At the vdW-DF2 level, Ga4GeSb2Se (I-42m) (remark: without LO-TO splitting) shows a highest-frequency Γ mode without LO–TO splitting of 224 1/cm.
According to LDA, Ga4NAs3 (Pmm2) (remark: doubtful: it includes the strain energy of another functional's geometry) has an E_form of -0.32 eV per atom.
According to r2SCAN, NiGaPb2O6 (R3) has a unit-cell parameter a of 5.431 Å, a lattice constant c of 14.06 Å, a ρ of 8.860 g/cm^3 and a nearest-neighbor distance averaged over all atoms of 2.048 Å.
According to HSE06, Zr2WTi2C5 (R-3m) (under 8 GPa pressure) has a volume per atom of 10.8 Å³/atom.
At the HSE06 level, SrCaPb2Se4 (Imma) shows an E_form of -1.40 eV per atom.
At the r2SCAN+D4 level, In4SiS3 (Fmmm) shows a N(E) within ~0.4 eV of EF of 0.233 states/eV per atom.
According to HSE06+D3(BJ), NaHSe (P4/nmm) (remark: doubtful: it includes the strain energy of another functional's geometry) has an E_form of -0.66 eV per atom. When NaHSe (II, R-3m) is measured, the formation enthalpy is -27.8 kcal/mol.
According to r2SCAN+D3(BJ), Hf3ZrS8 (R-3m) (uniaxial strain ε = +1.2% along [1-100]) has a conduction-band effective mass of 0.48 m_0.